compound, symmetry, functional, remark, result, experiment
Y2Co7, R-3m, DFT (PBE), -, maximum magnetic moment on an individual atom 1.56 Bohr magnetons; μ_0M_s 0.80 T; modulus of the electron spin polarization P(E_F) 73 %; magnetic energy difference ΔE = E_other − E_FM (lowest-energy other order) 55 meV per magnetic atom, Y2Co7 (phase not stated): saturation moment per atom 0.822 μB
RhCu2, P-3m1, r2SCAN meta-GGA, the magnetic order is undecided, maximum magnetic moment on an individual atom 0.29 Bohr magnetons; μ_0M_s 0.00 T; modulus of the electron spin polarization P(E_F) 0.0 %; magnetic energy difference ΔE = E_other − E_FM (lowest-energy other order) -1 meV per magnetic atom, -
SrRuSiO5, C2/c, r2SCAN meta-GGA, -, maximum magnetic moment on an individual atom 0.80 Bohr magnetons; μ_0M_s 0.00 T; magnetic energy difference ΔE = E_other − E_FM (lowest-energy other order) -158.8 meV per magnetic atom, -
Mg2MnN2, C2/m, r2SCAN meta-GGA, -, maximum magnetic moment on an individual atom 2.94 Bohr magnetons; μ_0M_s 0.00 T; magnetic energy difference ΔE = E_other − E_FM (lowest-energy other order) -185 meV per magnetic atom, -
Ca2Mn2NiAs3, P6_3/mmc, r2SCAN meta-GGA, -, maximum magnetic moment on an individual atom 3.95 Bohr magnetons; μ_0M_s 0.00 T; modulus of the electron spin polarization P(E_F) 0.0 %; magnetic energy difference ΔE = E_other − E_FM (lowest-energy other order) -342 meV per magnetic atom, -
LiCoAlF6, R3, r2SCAN+U, the magnetic order is undecided, maximum magnetic moment on an individual atom 2.66 Bohr magnetons; μ_0M_s 0.00 T; magnetic energy difference ΔE = E_other − E_FM (lowest-energy other order) -0.4 meV per magnetic atom, -
BaYFe3O7, P312, r2SCAN meta-GGA, -, maximum magnetic moment on an individual atom 3.78 Bohr magnetons; μ_0M_s 0.00 T; magnetic energy difference ΔE = E_other − E_FM (lowest-energy other order) -360 meV per magnetic atom, -
FeTi2N3, P-3m1, r2SCAN meta-GGA, the magnetic order is undecided, maximum magnetic moment on an individual atom 3.46 Bohr magnetons; μ_0M_s 0.00 T; modulus of the electron spin polarization P(E_F) 0.0 %; magnetic energy difference ΔE = E_other − E_FM (lowest-energy other order) 0.0 meV per magnetic atom, -
NaNi2SbO6, R3, r2SCAN+U, -, maximum magnetic moment on an individual atom 1.64 Bohr magnetons; μ_0M_s 0.22 T; magnetic energy difference ΔE = E_other − E_FM (lowest-energy other order) 6 meV per magnetic atom, -
MnPdAs, Pnma, r2SCAN meta-GGA, -, maximum magnetic moment on an individual atom 4.08 Bohr magnetons; μ_0M_s 0.97 T; modulus of the electron spin polarization P(E_F) 89 %; magnetic energy difference ΔE = E_other − E_FM (lowest-energy other order) 35 meV per magnetic atom, -
Co2PtS3, P6_3/mcm, r2SCAN+rVV10, -, maximum magnetic moment on an individual atom 1.63 Bohr magnetons; μ_0M_s 0.00 T; modulus of the electron spin polarization P(E_F) 0.0 %; magnetic energy difference ΔE = E_other − E_FM (lowest-energy other order) -41 meV per magnetic atom, -
V2F5, C2/c, r2SCAN+rVV10, -, maximum magnetic moment on an individual atom 1.92 Bohr magnetons; magnetic energy difference ΔE = E_other − E_FM (lowest-energy other order) 6.9 meV per magnetic atom, -
barium nitride, P-3m1, r2SCAN meta-GGA, the magnetic order is undecided, maximum magnetic moment on an individual atom 0.14 Bohr magnetons; μ_0M_s 0.02 T; modulus of the electron spin polarization P(E_F) 60 %; magnetic energy difference ΔE = E_other − E_FM (lowest-energy other order) 2.5 meV per magnetic atom, -
Pr2BeMnO6, R-3, r2SCAN meta-GGA, 4f moments left out, maximum magnetic moment on an individual atom 2.44 Bohr magnetons; μ_0M_s 0.00 T; magnetic energy difference ΔE = E_other − E_FM (lowest-energy other order) -12 meV per magnetic atom, -
LiMnNiSi, F-43m, r2SCAN meta-GGA, -, maximum magnetic moment on an individual atom 3.64 Bohr magnetons; μ_0M_s 1.00 T; modulus of the electron spin polarization P(E_F) 100 %; magnetic energy difference ΔE = E_other − E_FM (lowest-energy other order) 245 meV per magnetic atom, -
Sc2MnSi2, C2/m, r2SCAN meta-GGA, -, maximum magnetic moment on an individual atom 3.05 Bohr magnetons; μ_0M_s 0.00 T; modulus of the electron spin polarization P(E_F) 0.0 %; magnetic energy difference ΔE = E_other − E_FM (lowest-energy other order) -132 meV per magnetic atom, -